MgCoO₂ in P4/m by r2SCAN+U -> incompressibility 180 GPa
Mn7O8 in Fm-3m by DFT-HSE06 -> calculated band gap 2.25 eV
CaScGaO₄ in Pnma by DFT-r2SCAN -> formation energy per atom -3.05 eV/atom
YCu₂InO₄ in P-3m1 by DFT-r2SCAN -> modulus of rigidity (G) 36 GPa, modulus of elasticity 99 GPa
Ag2HgSnS4 in I-4 by r2SCAN+rVV10 -> mean atomic volume 24.4 Å³ per atom
KAsTe in R-3m by DFT-r2SCAN -> formation energy per atom -0.70 eV/atom
NaGeO(OH)3 in R-3 by DFT-HSE06 -> calculated minimum direct band gap 6.05 eV
Pb8Ti15TcO39N in Pm by r2SCANh -> magnetic moment 0.00 μB/atom